DFT results

r2SCAN (our DFT code, on a learned potential's structure) run on a Σ5(210) grain boundary in Cu finished: resistance-area product = 0.1417 fΩ m²
LDA (CP2K, unrelaxed, minimal basis) run on Ru (10-14) grain boundary with substitutional S at the tight site finished: resistance-area product = 0.5369 fΩ m²
LDA (CP2K, unrelaxed, minimal basis) run on a Σ5(310) grain boundary in Mo with S in hole 1, in a 2-fold cell finished: resistance-area product = 0.5838 fΩ m²
LDA (CP2K, on a learned potential's structure) run on second configuration of the (20-23) grain boundary in ruthenium finished: resistance-area product = 0.7092 fΩ m²
LDA (CP2K, on a learned potential's structure) run on Σ19 grain boundary in molybdenum with boundary plane (116) finished: resistance-area product = 0.8187 fΩ m²
LDA (CP2K, unrelaxed, minimal basis) run on Cu Σ11(332) GB with S substituted at its most open site finished: resistance-area product = 0.43 fΩ m²